Computed values

| formula | space group | system | functional | remark | γ_surf [J/m²] |
|---|---|---|---|---|---|
| C3 Ti2 Zr2 | No. 12 | (3 1 -1) facet | r2SCAN | - | 1.89 |
| B2 Nb5 Si1 | No. 140 | (1 1 4) facet | r2SCAN | - | 2.83 |
| As1 Cu1 Na2 | No. 63 | (1 0 0) facet | r2SCAN+rVV10 | - | 0.50 |
| Ba3 Se7 Th1 | No. 44 | (1 1 0) facet | r2SCAN+rVV10 | - | 0.61 |
| Al1 P1 S1 Zn1 | No. 25 | (1 0 1) facet | r2SCAN+rVV10 | may be polar | 1.09 |
| Nb1 O4 Zr1 | No. 12 | (2 0 -1) facet | r2SCAN+rVV10 | - | 1.11 |
| Sc4GaTe | Pnma | (101) surface | r2SCAN | - | 1.03 |
| Ho2 Mg1 | No. 139 | (1 0 3) facet | r2SCAN+rVV10 | - | 1.12 |
| Hf2 N1 Ti1 | No. 71 | (1 0 5) facet | r2SCAN | - | 2.14 |
| orthorhombic platinum monosilicide | No. 62 | (0 1 1) facet | r2SCAN | - | 1.23 |
| Al2 Ge1 Mg1 N4 | No. 31 | (0 1 0) facet | r2SCAN | - | 1.99 |
| Ba1 Ge1 Se4 Zn1 | No. 40 | (1 1 0) facet | r2SCAN | - | 0.30 |
| Tm3NiRhIn4 | P-6 | (10-11) surface, no spin | r2SCAN+rVV10 | - | 1.54 |
| C3 Hf1 Ta2 | No. 71 | (0 1 0) facet | r2SCAN | - | 1.79 |
| double perovskite La2NiOsO6 | - | (1 1 1) facet | r2SCAN | - | 1.26 |
| SrCu3Si2 | P6/mmm | (21-31) surface | r2SCAN | - | 0.80 |
| Fe13 Ge2 | No. 12 | (0 1 0) facet | r2SCAN | - | 2.18 |
| ordered Cd0.75Zn0.25S | No. 215 | (3 1 0) facet | r2SCAN | perhaps lowered by a distortion | 0.65 |
| Ag4 Al2 Y1 | No. 139 | (1 0 0) facet | r2SCAN | - | 1.23 |
| B6 Nb2 Sc1 | No. 191 | (0001) facet | r2SCAN | - | 3.23 |
| ordered W0.5Mo0.5 | No. 65 | (1 1 3) facet | r2SCAN | - | 3.42 |
| Ba8 Bi4 O3 | No. 5 | (1 0 -1) facet | r2SCAN+rVV10 | - | 0.52 |
| Al1 Cr1 O3 | No. 15 | (1 1 0) facet | r2SCAN+U | - | 1.46 |
| ordered InSb0.25P0.75 | No. 38 | (1 0 0) facet | r2SCAN+rVV10 | - | 0.68 |
| AgZnGaS3 | Cm | (20-1) surface | r2SCAN | - | 0.51 |
| Ba3 Mo1 O6 | No. 14 | (1 1 -1) facet | r2SCAN+U | - | 0.63 |
| Bi1 In1 Se1 | No. 62 | (0 0 1) facet | r2SCAN+rVV10 | - | 0.45 |
| La3 O1 Si2 | No. 15 | (0 1 0) facet | r2SCAN | - | 0.73 |
| tetradymite (Bi2Te2S) | No. 166 | (0001) facet | r2SCAN+D4 | - | 0.12 |
| Cs4TeO5 | I4 | (121) surface | r2SCAN | - | 0.30 |
| NaYGeO4 | Pnma | (010) surface | r2SCAN | - | 0.97 |
| Ag2 S2 Te1 | No. 12 | (1 1 0) facet | r2SCAN+rVV10 | - | 0.34 |